First-principles data

collision-limit rate theory on r2SCAN-D4//ωB97X-D3(BJ) run on vapor-phase oxidative addition (OA) step Pt(CH3)2(CO) + SiH2Cl2 → PtH(SiHCl2)(CH3)2(CO) (remark: the same calculation in ωB97M-V missed its lab check on rates; no saddle was found, and the real rate may be far lower; may be far slower at low pressure; the bond is only partly broken in the product) finished: log10 of the upper-bound bimolecular rate constant in cm³/(molecule·s) at 100 °C (high-pressure limit) = -9.6, log10 of the upper-bound bimolecular rate constant in cm³/(molecule·s) at 200 °C (high-pressure limit) = -9.5, log10 of the upper-bound bimolecular rate constant in cm³/(molecule·s) at 300 °C (high-pressure limit) = -9.5, log10 of the upper-bound bimolecular rate constant in cm³/(molecule·s) at 400 °C (high-pressure limit) = -9.5
collision-limit rate theory on ωB97M-V//ωB97X-D3(BJ) run on protonolysis reaction InF3(g) + H2O2(g) → In(OOH)F2(g) + HF(g) (remark: this method missed its lab check on rates; no saddle was found, and the real rate may be far lower) finished: log10 of the upper-bound bimolecular rate constant in cm³/(molecule·s) at 100 °C (high-pressure limit) = -12.8, log10 of the upper-bound bimolecular rate constant in cm³/(molecule·s) at 200 °C (high-pressure limit) = -12.0, log10 of the upper-bound bimolecular rate constant in cm³/(molecule·s) at 300 °C (high-pressure limit) = -11.5, log10 of the upper-bound bimolecular rate constant in cm³/(molecule·s) at 400 °C (high-pressure limit) = -11.2
collision-limit rate theory on ωB97M-V//ωB97X-D3(BJ) run on gas-phase ligand exchange Ni(tmeda)Cl2 + SiH3N(CH3)2 → Ni(N(CH3)2)(tmeda)Cl + SiH3Cl, tmeda: tetramethylethylenediamine (remark: not checked against measurements; no saddle was found, and the real rate may be far lower) finished: log10 of the upper-bound bimolecular rate constant in cm³/(molecule·s) at 100 °C (high-pressure limit) = -25.7, log10 of the upper-bound bimolecular rate constant in cm³/(molecule·s) at 200 °C (high-pressure limit) = -22.4, log10 of the upper-bound bimolecular rate constant in cm³/(molecule·s) at 300 °C (high-pressure limit) = -20.3, log10 of the upper-bound bimolecular rate constant in cm³/(molecule·s) at 400 °C (high-pressure limit) = -18.8
collision-limit rate theory on PW6B95-D3(BJ)//ωB97X-D3(BJ) run on protonolysis reaction RhCl2F(g) + HF(g) → RhClF2(g) + HCl(g) (remark: the same calculation in ωB97M-V missed its lab check on rates; no saddle was found, and the real rate may be far lower) finished: log10 of the upper-bound bimolecular rate constant in cm³/(molecule·s) at 100 °C (high-pressure limit) = -17.3, log10 of the upper-bound bimolecular rate constant in cm³/(molecule·s) at 200 °C (high-pressure limit) = -15.6, log10 of the upper-bound bimolecular rate constant in cm³/(molecule·s) at 300 °C (high-pressure limit) = -14.5, log10 of the upper-bound bimolecular rate constant in cm³/(molecule·s) at 400 °C (high-pressure limit) = -13.8
collision theory for hard spheres 5 Å across run on the gas-phase insertion NiCl2 + SiCl2 → Ni(SiCl3)Cl (remark: not checked against measurements; no saddle was found, and the real rate may be far lower; needs a change of spin, so may be far slower; may be far slower at low pressure) finished: upper bound on log10(k∞/cm³ molecule⁻¹ s⁻¹) on the triplet surface at 100 °C = -9.5, upper bound on log10(k∞/cm³ molecule⁻¹ s⁻¹) on the triplet surface at 200 °C = -9.5, upper bound on log10(k∞/cm³ molecule⁻¹ s⁻¹) on the triplet surface at 300 °C = -9.4, upper bound on log10(k∞/cm³ molecule⁻¹ s⁻¹) on the triplet surface at 400 °C = -9.4
collision-limit rate theory on r2SCAN-D4//ωB97X-D3(BJ) run on Ga(C2H5)(CH3)2 + Al(CH3)3 → Ga(CH3)3 + Al(C2H5)(CH3)2 (gas-phase ligand exchange) (remark: not checked against measurements; no saddle was found, and the real rate may be far lower) finished: log10 of the upper-bound bimolecular rate constant in cm³/(molecule·s) at 100 °C (high-pressure limit) = -10.2, log10 of the upper-bound bimolecular rate constant in cm³/(molecule·s) at 200 °C (high-pressure limit) = -10.0, log10 of the upper-bound bimolecular rate constant in cm³/(molecule·s) at 300 °C (high-pressure limit) = -9.9, log10 of the upper-bound bimolecular rate constant in cm³/(molecule·s) at 400 °C (high-pressure limit) = -9.9
collision-limit rate theory on CCSD(T)//ωB97X-D3(BJ) run on TaF5 + Ga(CH3)3 → Ta(CH3)F4 + Ga(CH3)2F (gas-phase ligand exchange) (remark: not checked against measurements; no saddle was found, and the real rate may be far lower) finished: log10 of the upper-bound bimolecular rate constant in cm³/(molecule·s) at 100 °C (high-pressure limit) = -13.9, log10 of the upper-bound bimolecular rate constant in cm³/(molecule·s) at 200 °C (high-pressure limit) = -12.7, log10 of the upper-bound bimolecular rate constant in cm³/(molecule·s) at 300 °C (high-pressure limit) = -11.9, log10 of the upper-bound bimolecular rate constant in cm³/(molecule·s) at 400 °C (high-pressure limit) = -11.3
collision-limit rate theory on ωB97M-V//ωB97X-D3(BJ) run on the gas-phase ligand exchange Ni(tmeda)Cl2 + Al(C2H5)3 → Ni(tmeda)(C2H5)Cl + Al(C2H5)2Cl, tmeda: tetramethylethylenediamine (remark: not checked against measurements; no saddle was found, and the real rate may be far lower; a ground state's spin is unsure) finished: log10 of the upper-bound bimolecular rate constant in cm³/(molecule·s) at 100 °C (high-pressure limit) = -12.5, log10 of the upper-bound bimolecular rate constant in cm³/(molecule·s) at 200 °C (high-pressure limit) = -11.8, log10 of the upper-bound bimolecular rate constant in cm³/(molecule·s) at 300 °C (high-pressure limit) = -11.3, log10 of the upper-bound bimolecular rate constant in cm³/(molecule·s) at 400 °C (high-pressure limit) = -10.9